crystal	space group	system	method	result
monoclinic Zn3Al2S6	C2	-	HSE	calculated energy band gap 3.7 eV
orthorhombic AgGaTeSe(101) surface	I212121	-	r2SCAN+rVV10	surface energy 0.5 J/m^2
rhombohedral MgTiN2	R-3m	-	r2SCAN+rVV10, without spin-orbit coupling, over all directions	electron band mass 0.48 m0
Zr3PbO	Cmcm	-	r²SCAN	G-modulus 43 GPa; modulus of elasticity 117 GPa
CrB-type scandium monosilicide	-	-	r²SCAN	volume 18 Å³/atom
orthorhombic SrGa2B2O7	Cmcm	-	r²SCAN	total magnetic moment per atom 0.0 μB per atom
Ca2Ti3O8	C2/m	-	r2SCAN+rVV10	K0 144 GPa
Y5AuTe4	I4/m	-	r2SCAN+rVV10	volume 29 Å³/atom
hexagonal Lu2CTe(10-12) surface	P63/mmc	-	r2SCAN+rVV10	surface energy 1.2 J/m^2
cubic Ba16AsO15	Im-3m	-	r2SCAN0	density 5.91 g/cm³; E_compound − E_competing phases 97 meV atom⁻¹
cubic AuZnGa	F-43m	-	r²SCAN	total magnetic moment per atom 0.0 μB per atom
In2Si2O7	C2/m	interstitial Cu	r2SCAN, against HSE06's band edges	ionisation energy of the defect's deepest level with respect to the closer band edge 1.80 eV